Calculated properties

Calculations on the band of the symmetric N-H stretch of NH2 bonded to Si (2 modes per cell) at the reacting site after the step N-H* + HfCl4 → N-HfCl3* + HCl on β-Si3N4(10-10) with 4.5 NH2 and 4.5 NH per nm² (1.3 nm² cell) with rev-vdW-DF2 (remark: the product may have lower forms) yield a mean bond distance of the stretching bonds of 1.020 angstrom.

With r2SCAN+rVV10, we obtain for the band of the Si-C stretch of CH3 bonded to Si (one mode per cell) at the reacting site before the step Cl* + SiMe3* → SiMe3Cl (earlier: SiMe3Cl dissociates at its bond to Cl) on clean Mo(110) surface (in-plane cell area of 1.1 nm²) a mean bond distance of the stretching bonds of 1.895 angstrom and a bond-parallel Cartesian force constant k∥ between the two bonded atoms of 12.0 eV/Å².

With GGA-PBEsol, we obtain for the band of the O-H stretch of hydrogen-bonded OH bonded to Si (one mode per cell) at the reacting site after the step O-HfCl3* + iPrOH → O-HfCl2(OiPr)* + HCl (earlier: HfCl4 binds at O-H and loses Cl as HCl) on (101) surface of α-cristobalite SiO2 with 4.9 Q³ silanols/nm² (in-plane cell area of 1.6 nm²) (remark: another conformer than in r2SCAN+rVV10; the product may have lower forms) a mean bond distance of the stretching bonds of 0.988 angstrom.

Calculations on the band of the Si-H stretch of SiH bonded to three Si (2 modes per cell) beside the reacting site before the step PH3(g) → PH2* + H* (at two bonded surface atoms (bare Si and bare Si)) on otherwise H-terminated Si(110) (in-plane cell area of 1.3 nm²) with GGA-PBEsol yield a mean bond distance of the stretching bonds of 1.509 angstrom.